Calculated properties

α-quartz silica (P3221), nearest-neighbor Sn_Si–Al_Si pair, charge +1, spin 1, about C1 symmetry, nucleus: Sn with 4 O at 1.87 to 2.05 Å, part of the defect, 2.05 Å from the atom with the most spin by HSE (remark: HSE06, which gave the structure, may spread the hole too far; the isotropic part lacks core polarization) -> smallest-magnitude principal value of the ¹¹⁹Sn hyperfine tensor 77.1 MHz, ¹¹⁹Sn HFC tensor principal value (second largest in magnitude) 79.4 MHz, largest-magnitude principal value of the ¹¹⁹Sn hyperfine tensor 91.9 MHz
monoclinic HfO2 (P21/c), Ca on Hf's site next to N on O's site, charge +2, spin 1/2, on the O site with 3 Hf at a mean 2.08 Å, about C1 symmetry by PBEsol on HSE06 geometries -> summed spin population Σρ(Ca) 0.00 electrons, summed spin population Σρ(Hf) 0.04 electrons, summed spin population Σρ(N) 0.55 electrons, summed spin population Σρ(O) 0.40 electrons
Pt at the coincidence interface of Cu(111) with two sheets of graphene, one solute atom per 0.66 nm², matched at 12:13 surface cells, rotated by 16.1°, graphene strained by -1.5% and -1.5% by r2SCAN+rVV10 (remark: not checked against measurements; an idealized interface, with no sites tried inside the graphene) -> free-surface segregation energy of a substitutional solute in copper, segregated to the Cu fracture surface (negative if bound) -0.13 eV
ZnInGaO4 (R3m), Pb on Ga's site, ordered model, charge +1 by r2SCAN + T-matrix (remark: not checked against measurements; the defect's scattering is probably a little low; a charged defect's resonance can depend on the cell's size; the real, disordered material conducts heat much less well) -> first (lowest) phonon-scattering resonance frequency, from phase shifts, whether sharp or broad 2.3 THz
the reaction IrCp(CO)2* → Ir(cyclo[CCHCHCHCH])(CO)2* + H* on Ir(111) precovered with 5.6 NH per nm², 1.61 nm² cell by harmonic transition-state theory on r2SCAN+rVV10//rev-vdW-DF2 (remark: the same calculation in rev-vdW-DF2 missed its lab check on clean surfaces' barriers; the layer has a lower arrangement that the search missed; counts from the reactant's rearranged layer; the top may be too high, as its layer is in a higher form than the reactant's; the search may have missed a lower arrangement of the layer; may be too fast, as any rise to the separated fragments isn't counted) -> log10(sr) at 300 °C, with sr the reactive sticking coefficient without blocking by the layer 0.0
missing oxygen atom with 2 added fluorine atoms near the Ge(001)/Al2O3 interface, 0.4 Å into the amorphous Al2O3 from interface 1, the upper (001) face of Ge against Al2O3 by HSE (remark: one site in one model; shallow levels aren't counted) -> stable charge state throughout the Ge band gap 0.00 e
Al(CH3)2 adsorbed on Al-terminated RuAl(100) precovered with 3.1 (Cp) per nm², 1.61 nm² cell by rev-vdW-DF2 (remark: this method missed its lab check on clean surfaces; an adsorbed state may be short-lived) -> formation energy with Al(s), CH4(g) and H2(g) as reference states 1.04 eV
Ru diffusion along the coincidence interface of Cu(111) with N-terminated WC-type TaN(0001), matched at 4:3 surface cells, rotated by 30°, TaN strained by -0.6% and -0.6% by RPBE (remark: the same calculation in r2SCAN missed its lab check; an idealized interface) -> relative energy of substitutional Ru, referenced to the most stable Ru state there 0.00 eV, relative stability of the Ru_Cu–V_Cu pair (energy above the most stable Ru state there) 0.18 eV